Calculated properties

PbCa₂₃Ge₄O₃₂ (space group Cmmm, no. 65) was studied in HSE06, where its formation enthalpy equals -2.68 eV atom⁻¹.
Within r²SCAN, TiFeLaCaO₆ (space group Pc, no. 7) is found to have a largest local moment of 3.89 μ_B, a volume magnetization μ0M of 0.00 T and a magnetic energy difference ΔE = E_other − EFM (lowest-energy other order) of -24 meV per magnetic atom.
TlGe3SbTe5 (space group Cm) was studied in HSE06, where its net magnetic moment μ equals 0.00 μB/atom.
Within r2SCAN+rVV10, anti-CdI2-type dititanium oxide is found to have a density of 5.14 g/cm^3, a formation energy with respect to competing phases of 7 meV/atom, an E_coh of 6.25 eV atom⁻¹ and a density of states at the Fermi energy of 0.31 per eV per atom. Measurements on Ti2O (P-3m1) find a density of 5 g/cm³ (hexagonal, X-ray density).
the strontium palladium zirconium oxide Sr₇Pd₂₄ZrO₃₂ (space group Im3̄, no. 204) was studied in r²SCAN, where its volume equals 12.4 Å³ per atom.
The (100) surface of Pb15CuS48 (space group Cm) was studied in r2SCAN+rVV10, where its surface energy equals 0.25 J/m2.
1T-manganese diselenide was studied in r²SCAN, where its G-modulus equals 13 GPa and its Young modulus equals 34 GPa.
Within r2SCAN+rVV10, CuCd2InS4 (space group I-42m) is found to have an incompressibility of 69 GPa.
Neutral V_O in orthorhombic lanthanum manganite was studied in r²SCAN, where its vacancy-induced change in total magnetic moment equals 2 μ_B.
Sr₂SeBr₂ (space group P3̄m1, no. 164) was studied in r2SCAN+rVV10, where its computed electronic band gap equals 3.79 eV.
Within r²SCAN, the (011) facet of barium cadmium phosphide Ba₂CdP₂ (space group Cmc2₁, no. 36) is found to have a surface energy of 0.62 J/m2.
Within r²SCAN, rock-salt lead selenide(110) surface (space group Fm3̄m, no. 225) is found to have a surface energy of 0.31 J/m2.